Computed values

| formula | symmetry | system | theory | remark | result |
|---|---|---|---|---|---|
| tetragonal Zn5NbHf4 | P4/mmm, #123 | - | DFT (r2SCAN) | - | density of states N(E) averaged over approximately EF ± 0.4 eV 0.484 states/eV per atom |
| tetragonal AlAgCo | I4mm, #107 | (1 0 0) slab, 8.7 Å film | DFT (r2SCAN) | - | calculated band-gap energy 0.0 eV |
| orthorhombic ordered In0.125Ga0.25Al0.625N | Pmm2, #25 | neutral N vacancy defect (Vac_{N}) (site 3 of 6), 32-atom cell | DFT-PBEsol | - | calculated largest Eg near the Fermi energy 1.494 eV; calculated occupied-unoccupied gap 0.000 eV |
| rhombohedral Sb3Se4 | R-3m, #166 | S incorporated on the Se sublattice (S_{Se}) (3-fold site), 1 in 16 | r2SCAN+D3(BJ) | - | a-axis lattice constant 4.178 angstrom; lattice parameter c 37.53 angstrom; average nearest-neighbor distance at the 3-coordinate dopant site 2.650 angstrom; volumetric strain based on volume per atom -0.323 % |
| ScPd5S | P4/mmm | neutral S interstitial, 28-atom cell, from the pure elements | rev-vdW-DF2 | doubtful: it includes the strain energy of another functional's geometry | formation enthalpy 1.2 eV |
| monoclinic NbGdO4 | - | Re incorporated on the Nb sublattice (Re_{Nb}), 1 in 4 | HISS | - | calculated occupied-unoccupied gap 3.149 eV; total spin moment per cell 30 Bohr magnetons; maximum local spin moment 6.949 Bohr magnetons |
| PtAu5Cu6 | Immm | (001) surface, 11.8 Å film | hybrid DFT (HSE06) | - | E_vac − EF 4.6 eV |
| rhombohedral Al4RhYGe2 | R-3m, #166 | Ni incorporated on the Rh sublattice (Ni_{Rh}), 1 in 4 | DFT (LDA) | - | density of states N(E) averaged over approximately EF ± 0.4 eV 0.267 states/eV per atom |